MnNaRb2F6 [I4/mmm]; r2SCAN; density 4.01 g/cm³; energy above competing phases -32 meV/atom; cohesive energy 4.15 eV/atom
Ta2ZnO6 [Imm2]; r²SCAN+rVV10; density 8.08 g/cm³; energy above competing phases 56 meV/atom; cohesive energy 6.72 eV/atom
PdHfMg [P4/nmm]; r2SCAN; density 9.29 g/cm³; energy above competing phases -16 meV/atom; cohesive energy 4.60 eV/atom; states at Fermi level 0.52 per eV per atom
SnLaCa2N [P4/mmm]; HSE06; density 4.77 g/cm³; energy above competing phases -76 meV/atom
rhombohedral Bi2Se3; rev-vdW-DF2; density 7.47 g/cm³; energy above competing phases -68 meV/atom [measured: density = 7.51 g/cm³ (tetradymite)]
GaMg2AgSe4 [Pmn2_1]; r²SCAN+rVV10; density 4.44 g/cm³; energy above competing phases 18 meV/atom; cohesive energy 3.56 eV/atom
Mn5V4O12 [C2/c]; r²SCAN+U; density 4.70 g/cm³; energy above competing phases 13 meV/atom
ZnTi3O [P4/mbm]; r2SCAN; density 5.51 g/cm³; energy above competing phases 42 meV/atom; cohesive energy 4.93 eV/atom; states at Fermi level 0.45 per eV per atom
HfTe [P-6m2]; r2SCAN; density 10.84 g/cm³; energy above competing phases 42 meV/atom; cohesive energy 5.08 eV/atom; states at Fermi level 0.09 per eV per atom
RhMg2Pr [Cmcm]; r2SCAN; density 5.36 g/cm³; energy above competing phases 3 meV/atom; states at Fermi level 0.63 per eV per atom
Nb2TiZnO8 [P2]; r2SCAN; density 5.35 g/cm³; energy above competing phases 23 meV/atom; cohesive energy 6.28 eV/atom
Ga5CuSe8 [P-42m]; r2SCAN; density 5.18 g/cm³; energy above competing phases 2 meV/atom; cohesive energy 3.40 eV/atom